{"formula": "α-GaN", "case": "As_{N}–F_{N} complex, charge +1, spin 1/2, about C1 symmetry, nucleus: Ga with 3 N at 1.93 to 1.94 Å and 1 As at 2.31 Å, 3.69 Å from the atom with the most spin", "xc": "DD-PBE0 on HSE06 geometries", "remark": "this charge is never the stable one; the isotropic part lacks core polarization", "gallium-69 contact hyperfine constant [MHz]": 45.1, "dipolar hyperfine coupling T(⁶⁹Ga) (A∥ = A_iso + 2T) [MHz]": 3.06}
{"formula": "monoclinic Ga2O3", "case": "N_{O}–S_{O} complex, charge 0, spin 1/2, on the O site with 3 Ga at a mean 1.91 Å and the O site with 3 Ga at a mean 1.87 Å, about C1 symmetry, nucleus: Ga with 2 O at 1.82 to 1.84 Å, 1 N at 1.86 Å and 1 S at 2.19 Å, 1.86 Å from the atom with the most spin", "xc": "r²SCAN on HSE06 geometries", "remark": "this charge is never the stable one; the isotropic part lacks core polarization; in a test radical the isotropic part was over 25% off the all-electron value", "gallium-69 contact hyperfine constant [MHz]": -135, "dipolar hyperfine coupling T(⁶⁹Ga) (A∥ = A_iso + 2T) [MHz]": 2.74}